Calculated properties

1. rock-salt AgF (Fm-3m), r2SCAN structure: r2SCAN + Boltzmann transport with a constant mean free path (remark: this method missed its lab check; its Fermi surface is small, so slight doping could change this greatly; it has a gap, or nearly one, in some functional, so may be no metal; the lattice has imaginary phonons at 295 K in one or more functionals; the bands' parts of the mean Hall coefficient nearly cancel, so unequal scattering could change even its sign) ordinary low-field Hall coefficient R<sub>H</sub> at 295 K (negative for electrons) -146 ×10⁻¹⁰ m³/C
2. a bilayer of α-In2Se3-type Ga2Se3 (fourfold side up) on α-In2Se3-type Ga2Se3 (fourfold side down) in AbBcA BaCcB stacking, sites lettered from the bottom, anions in capitals: optB86b-vdW (remark: not checked against measurements) dipole potential step (upper vacuum relative to lower vacuum) 52.0 mV, interlayer shear mode (SM) frequency for rigid layers 13.2 cm⁻¹, ω<sub>LBM</sub> (rigid layers) 22.8 cm⁻¹, interlayer electrostatic potential difference (top minus bottom, averaged over each layer's atoms) 49.5 mV
3. ZnGaInO<sub>4</sub> (#10), S substituting for O, Ga and Zn ordered in rows, charge 0, on the O site with 1 Ga at 1.94 Å and 3 In at 2.21 to 2.23 Å, atom: Ga with 4 O at 1.91 to 1.93 Å and 1 S at 2.23 Å, 2.2 Å from the defect: HSE06 ΔSCF on r2SCAN geometries (remark: such values missed their lab check, which had only other elements) ΔBE(Ga 2p) vs. defect-free bulk 0.04 eV
4. gas-phase reaction YPhCl2 → YCl2 + Ph: PBE0-D3(BJ) d<sub>reactant</sub>(Y-C), leaving ligand 2.265 angstrom, total Wiberg-Mayer bond order to the leaving ligand 0.74, relaxed force constant of the bond that breaks 191 N/m, net Bader charge on the leaving group in the reactant -0.61 e, D<sub>e</sub> to unrelaxed fragments 351 kJ/mol
5. Cl/Rh(211) adlayer system with atomic Cl, 1.07 nm² of surface per periodic cell: rev-vdW-DF2 (remark: the surface itself rearranges) mean reaction energy per adsorbate for forming the adlayer from Cl<sub>2</sub>(g), at 11.2 nm⁻² -1.58 eV, mean reaction energy per adsorbate for forming the adlayer from Cl<sub>2</sub>(g), at 12.2 nm⁻² -1.47 eV, mean reaction energy per adsorbate for forming the adlayer from Cl<sub>2</sub>(g), at 13.1 nm⁻² -1.36 eV, mean reaction energy per adsorbate for forming the adlayer from Cl<sub>2</sub>(g), at 15.0 nm⁻² -1.10 eV
6. CoSi thermal ALD (Co(TMEDA)Cl<sub>2</sub> → SiH<sub>3</sub>Cl) on Co/Si-terminated CoSi(100), doses: 10 Pa for 2 s then 100 Pa for 10 s, with 5 s purges, tmeda: tetramethylethylenediamine: a mean-field microkinetic model on r2SCAN+rVV10//rev-vdW-DF2 (worse than guessing on published processes) (remark: this model missed its lab check; growth from the precursor alone may be false; the precursor already loosens a ligand as it lands; the model has no sink for the precursor's carbon, so any that stays limits growth; some by-products' volatility is assumed; the slab's lower magnetic state isn't used; self-limited growth, off the film's composition) net growth per cycle of cobalt at a deposition temperature of 200 °C 0.15 atoms/nm², net growth per cycle of silicon at a deposition temperature of 200 °C 0.30 atoms/nm²
7. gas-phase reaction AlHF2 → AlF + HF: CCSD(T)//PBE0-D3(BJ) (remark: the same calculation in ωB97M-V missed its lab check) reaction enthalpy at 298 K 233.8 kJ/mol
8. slab model of the orthorhombic Pca21 Hf<sub>0.5</sub>Zr<sub>0.5</sub>O<sub>2</sub> (111) surface (free-standing, 4 cation layers), polar axis along c, alternating Hf and Zr planes, 4 H<sub>2</sub>O adsorbed on each surface and 1 H⁺ transferred from the positive to the negative surface per 45 Å² cell: r2SCAN+rVV10 (remark: not checked against measurements) cation sublattice layer spacing L1–L2 (L1 at the positive face of the polarization P) 2.934 angstrom, cation sublattice layer spacing L2–L3 (L1 at the positive face of the polarization P) 2.939 angstrom, cation sublattice layer spacing L3–L4 (L1 at the positive face of the polarization P) 2.939 angstrom
9. gaseous Si(vinyl)F3, name: trifluoro(vinyl)silane: CCSD(T)//ωB97X-D3(BJ) (remark: not checked against measurements; the ion is at best metastable; a dipole-bound anion wouldn't show in this basis) adiabatic EA -0.20 eV
10. clean (100) surface of TiN, MoOF4 adsorbed on a full inhibitor layer of aniline (bound by aniline → C6H6N* + ½ H2; 4.5 per nm²), less one molecule per cell,, cell footprint 1.78 nm²: transition-state theory on rev-vdW-DF2//r2SCAN+rVV10 (remark: not checked against measurements; with estimated vibrations) Arrhenius E<sub>a</sub> for molecular desorption at 400 °C 2.68 eV, log10 of the molecular desorption rate constant in s⁻¹ at 250 °C -7.5, log10 of the molecular desorption rate constant in s⁻¹ at 400 °C -1.7, log10 of the molecular desorption rate constant in s⁻¹ at 550 °C 1.9
11. H + MoOF<sub>4</sub> → HF + MoOF<sub>3</sub> (abstraction, gas phase): CCSD(T)//ωB97X-D3(BJ) (remark: the same calculation in ωB97M-V missed its lab check on transition metals' reaction enthalpies) enthalpy of reaction at 298 K -139.5 kJ/mol
12. the gas-phase ion-pair formation e⁻ + SiH(SiH3)2 → SiH3SiH⁻ + SiH3⁺ + e⁻: PBE0-D3(BJ)//ωB97X-D3(BJ) (remark: not checked against measurements) thermochemical threshold at 0 K 9.20 eV
13. CH<sub>3</sub>F(ads) on freestanding ML-MoS<sub>2</sub>, adsorbed without dissociation, 0.72/nm²: r2SCAN+rVV10 adsorption-induced deformation energy of the surface 0.00 eV, adsorbate strain energy (distortion/interaction analysis) 0.00 eV, interaction term of the adsorption energy, with adsorbate and surface in their deformed geometries -0.19 eV, nonlocal correlation contribution to the adsorption energy (dispersion) -0.12 eV, ΔZPE of adsorption 0.02 eV, ω<sub>max</sub> of the adsorbate (harmonic) 3113 cm⁻¹
14. antipolar Pbca-Hf<sub>0.5</sub>Zr<sub>0.5</sub>O<sub>2</sub> with 6.25% of the host cations replaced by cerium, Hf<sub>15</sub>Zr<sub>15</sub>Ce<sub>2</sub>O<sub>64</sub> SQS supercell, one configuration, matched to the polar phase's (001) plane at +1% biaxial strain, own lowest-energy orientation: DFT (PBEsol) (remark: not checked against measurements) short lattice constant of the pseudocubic cell 4.998 angstrom, intermediate axis length of the pseudocubic unit cell 5.112 angstrom, longest cell edge in the pseudocubic setting 5.313 angstrom
15. glassy Ga<sub>2</sub>O<sub>3</sub>, Ga atom (bonded to 6 O; to 4 O without the defect; 3.55 Å from the defect) at an O vacancy holding one H (charge +1; as H on metal; the missing O was bonded to 3 Ga; nearest metals Ga at 1.7 Å, Ga at 1.8 Å, Ga at 2.4 Å, Ga at 3.0 Å and Ga at 3.1 Å): DFT (r2SCAN) (remark: not checked against measurements; a learned potential made the glass; includes a lasting rearrangement of the glass; without the cell's charged background, about 0.2 eV higher per unit of positive charge; with the core hole its sign may differ) Ga 1s binding energy shift without final-state effects, relative to the Ga average in the defect-free film -0.38 eV, defect-induced initial-state shift in the Ga 1s binding energy of the same atom -0.05 eV
16. atomic N adsorbed on fluorinated α-Al2O3(0001), with 15.3 bridging F per nm², surface coverage 0.73 /nm²: r2SCAN+rVV10 sum of the net atomic Bader charges over the adsorbate 0.01 e, E<sub>vac</sub>(after adsorption) − E<sub>vac</sub>(before adsorption) 0.01 eV, absolute net spin population of the adsorbate from Hirshfeld analysis 2.95 μ_B
17. Co (#194), N<sub>i</sub> diffusion, FM, at the highest saddle point for 3D diffusion, N coordinated by 4 Co: RPBE Bader charge on N -0.98 e, V<sub>Bader</sub>(N) 7.8 Å³, atomic magnetic moment of nitrogen 0.07 μ_B, Δμ<sub>tot</sub> relative to the defect-free crystal -2.8 μ_B
18. isolated neutral Fe–Zr diatomic system, lowest state found, impact parameter b = 0, vs. E<sub>cm</sub>: scalar-relativistic LDA (remark: not checked against measurements) r<sub>min</sub>(E = 1 eV) 1.423 angstrom, r<sub>min</sub>(E = 3 eV) 1.391 angstrom, r<sub>min</sub>(E = 10 eV) 1.309 angstrom, r<sub>min</sub>(E = 30 eV) 1.177 angstrom, r<sub>min</sub>(E = 100 eV) 0.981 angstrom, r<sub>min</sub>(E = 300 eV) 0.791 angstrom
19. H<sub>2</sub>S adsorbed on unpassivated 4H-SiC(11-20), adsorbed without dissociation, 0.93/nm²: rev-vdW-DF2//r2SCAN+rVV10 (remark: the same calculation in r2SCAN+rVV10 missed its lab check; at best metastable, as a reacted form is lower in r2SCAN+rVV10) binding energy to the surface (negative if bound) -1.12 eV
20. bare W(110), reaction MoO2Cl2 → MoO2Cl* + Cl* at a full inhibitor layer of 3-hexyne (bound by hexyne → C6H9* + ½ H2; 3.4 per nm²), less one molecule per cell,, 1.48 nm² cell, gas at 10 Pa: transition-state theory on optB88-vdW//r2SCAN+rVV10 (remark: not checked against measurements; an unconfirmed saddle; the product can fall back, so it assumes a further step that takes 1 s; with estimated vibrations) log10 of the site-normalised net rate (s⁻¹) at 250 °C, parallel reactions not considered 2.2, log10 of the site-normalised net rate (s⁻¹) at 400 °C, parallel reactions not considered 1.7, log10 of the site-normalised net rate (s⁻¹) at 550 °C, parallel reactions not considered 1.4
21. wurtzite CdS (P63mc), interstitial Zn: DD-RSH-CAM (remark: a further charge may be stable; a lower state may be missing; this method missed its lab check) max. stable charge state q 2 e, lowest stable charge state q 0.00 e
22. amorphous Si<sub>36</sub>N<sub>22</sub>C<sub>28</sub>H<sub>54</sub> (SiCN:H, [H] = 39 at.%), reaction Si-CH3 + H2O → Si-OH + CH4 of one molecule with one Si-CH3 bond, single typical site prior to adsorption: bond length 1.87 Å, Si to be attacked with 2 N and 2 C neighbors, departing C with 3 H and 1 Si neighbors at 110°, 111° and 113° to the bond: r2SCAN+rVV10 (remark: the glass is a bond-switching model) net charge on the attacked Si by Bader partitioning 2.95 e, net Bader charge on the departing C -0.74 e
23. Pb2ZrTiO6 (R3m), As on Pb's site, on the 3a site with 9 O neighbours at a mean 2.77 Å: r2SCAN with HSE06 band edges (remark: a further charge may be stable; this method missed its lab check) max. stable charge state q 3 e, lowest stable charge state q 1 e
24. the gas-phase dissociative ionization e⁻ + V(iPr)Cl3 → V(iPr)Cl2 + Cl⁺ + 2 e⁻: ωB97M-V//ωB97X-D3(BJ) (remark: not checked against measurements) thermochemical threshold at 0 K 16.23 eV